First-principles data

formula; case; functional; remark; result
the reaction Ta(HBr)(NH2)Br2* → Ta(NH2)Br2* + HBr* on N-terminated ε-TaN(10-11); -; r²SCAN+rVV10//rev-vdW-DF2; this method puts whole depositions too far uphill; ΔE_rxn (species adsorbed separately) -0.58 eV
interstitial C at the metastable form of the coincidence interface of Si-terminated NiSi2(111) with O-terminated α-quartz SiO2(0001); area per solute 0.88 nm², supercell with 7:4 surface cells, rotation angle 19.1°, in-plane strains in SiO2 of 2.4% and 2.4%; r²SCAN; "this method missed its lab check; an idealized interface, with no sites tried inside the SiO2; the partner has distorted; the clean interface may be only metastable; the conductor would break within itself first; the fracture surfaces are metastable; the bare oxygen-rich face may have a lower form"; "Rice-Wang embrittlement energy per solute atom, signed negative for embrittlers and positive for cohesion enhancers, solute ending up on the NiSi2 fracture surface -0.31 eV; solute-induced change in the work of separation per unit area, with the solute left on the NiSi2 fracture surface -0.06 J m-2"